DFT results

Q: What does r2SCAN meta-GGA give for GeO4Ti [Pmn21]?
A: The energy of formation is -2.56 eV/atom.